Calculated properties

At the B2GP-PLYP-D3(BJ)//ωB97X-D3(BJ) level, the gas-phase dissociative electron attachment e⁻ + Nb(tBu)Cl4 → Nb(tBu)Cl3 + Cl⁻ (remark: not checked against measurements) shows a reaction threshold energy from thermochemistry at 0 K of -0.47 eV.